Crystal  Space group  Case  Theory  Remark  Result
the transition state of the gas-phase reaction HfCpCl3 + cyclo[NHSiH2NHSiH2] → Hf(NHSiH2NHSiH2Cl)CpCl2  -  singlet path; second reactant: a molecular model of a silazane ring of two Si; surface modeled: silicon nitride  ωB97X-D3(BJ)  -  magnitude of the imaginary frequency 61 cm-1; total Hirshfeld charge on the first reactant's atoms 0.08 e
bare W(110)  -  ordered monolayer of the amine C12H27N (R-NH2 → RNH2*, R = dodecyl), 4.72 molecules per nm², 1 per cell  optB88-vdW on rev-vdW-DF2 geometries  not checked against measurements; noisy by about 0.05 eV  work function of the uncoated surface 5.07 eV
H3O⁺-mediated Si–O bond hydrolysis in Si(CH3)2(OH)–OSiH3 (low-k SiCOH cluster model) in aqueous solution  -  3 additional explicit water molecules, 1 M etchant, associative mechanism  ωB97M-V/C-PCM//B3LYP-D4  this method missed its lab check; probably too high, as the hydronium must stay beside the bond  Gibbs energy of the reactant complex relative to the separated reactants (25 °C) 35.3 kJ/mol; Gibbs energy of the first transition state relative to the separated reactants (Si-O forms and H transfer, 25 °C) 99.6 kJ/mol; Gibbs energy of the intermediate relative to the separated reactants (adduct, 25 °C) 87.8 kJ/mol; Gibbs energy of the second transition state relative to the separated reactants (Si-O breaks and H transfer, 25 °C) 98.2 kJ/mol; Gibbs energy of the product complex relative to the separated reactants (25 °C) 50.2 kJ/mol
amorphous HfO2 with 6.7 OH per nm²  -  reaction [C4H9O3P]H* + MoO2Cl2 → [C4H9O3P]MoO2Cl* + HCl at a full inhibitor layer of butylphosphonic acid (bound by BuPO3H2 + OH* → PC4H10O3* + H2O; 3.3 per nm²), 1.19 nm² cell, gas at 10 Pa  transition-state theory on optB88-vdW//r2SCAN+rVV10  not checked against measurements; an unconfirmed saddle; one patch of a glass that a learned potential made; with estimated vibrations  Arrhenius activation energy of the reaction from the adsorbed state (400 °C) 0.81 eV; log10 of the rate constant of the reaction from the adsorbed state in s⁻¹ (400 °C) 7.2; log10 of the reverse rate constant in s⁻¹ (400 °C) 9.7; log10 of the reaction probability per collision (400 °C) -5.4
MnP-type NiSi  -  diffusion of Si-site As via Si vacancies, path: the lowest for long-range travel along one line  r²SCAN  not checked against measurements  migration barrier 1.51 eV; migration volume (positive if pressure raises the barrier) 5.0 Å³; slope of the migration barrier with tensile biaxial strain in the (001) plane -78 meV/%; slope of the migration barrier with tensile strain under uniaxial stress along [100] -59 meV/%
In-Zn-O in the amorphous phase (In:Zn at. ratio 1:5)  -  Zn atom (neighbours O at 1.98, 1.99 and 2.00 Å; H at 1.71 Å; nearest metal Zn at 3.00 Å; 1.71 Å from the defect) at an O vacancy holding one H (charge -1; as H on metal; the missing O was bonded to 4 Zn; nearest metals Zn at 1.8 Å, Zn at 1.9 Å, Zn at 2.4 Å, Zn at 2.6 Å and Zn at 3.2 Å)  LAK ΔSCF on r2SCAN geometries  not checked against measurements; a learned potential made the glass; it may ionize in a larger cell; metals trap two of the electrons, and in HSE06 such forms are almost never as stable as charge +1; without the cell's charged background, about 0.2 eV higher per unit of positive charge  core-level Zn 2p binding-energy shift (relative to its element's mean in the defect-free film) 0.46 eV
pristine C54 TiSi2(001)  -  intact adsorbed pyrrole, at a coverage of 0.64/nm²  r2SCAN on r2SCAN+rVV10 geometries  the thin slab distorts; the surface is metastable, as it has a lower form  work function with the adsorbate 3.43 eV
the product complex of the gas-phase reaction CH3CH2SH + Si(OCH3)(OSiH3)3 → CH3OH + Si(OSiH3)3(SCH2CH3)  -  singlet; second reactant: a molecular model of a methoxy group; surface modeled: silica  PBE0-D3(BJ)//ωB97X-D3(BJ)  not checked against measurements  enthalpy at 298 K relative to the separated reactants 19.6 kJ/mol
gamma-TiCu  P4/nmm  -  r²SCAN  not checked against measurements  share of the projected density of states at the Fermi level (Ti s orbitals) 3 %; share of the projected density of states at the Fermi level (Ti p orbitals) 9 %; share of the projected density of states at the Fermi level (Ti d orbitals) 63 %; share of the projected density of states at the Fermi level (Cu s orbitals) 4 %; share of the projected density of states at the Fermi level (Cu p orbitals) 15 %; share of the projected density of states at the Fermi level (Cu d orbitals) 6 %
Br⁺ fragment ion production via e⁻ + CF3Br → CF3 + Br⁺ + 2e⁻ in the gas phase  -  -  CCSD(T)//ωB97X-D3(BJ)  -  thermochemical threshold energy at 0 K 14.63 eV
one Rh atom on free-standing monolayer h-BN with a four-atom hole (one N and its three neighbours) whose 6 rim atoms are replaced by O  -  -  rev-vdW-DF2 on r2SCAN+rVV10 geometries  the same calculation in r2SCAN+rVV10 missed its lab check  binding energy (at its deepest site, against the free atom, positive if bound) 1.11 eV; energy relative to the free atom (at the transition state for passing through) -0.72 eV; energy relative to an adatom on the pristine sheet (at its deepest site) 0.22 eV; energy relative to an adatom on the pristine sheet (at the transition state for passing through) 0.61 eV
ZnMe2 adsorbed on bare bixbyite In2O3(111)  -  coverage 0.56 per nm², reacted: split into ZnCH3 (on O) and CH3 (on O), 1 Zn-C bond opened  rev-vdW-DF2//r2SCAN+rVV10  not checked against measurements; electrons probably enter the slab's conduction band, so it's sensitive to the cell and method; other products may be lower  reactive adsorption energy from the gas (negative if exothermic) -2.22 eV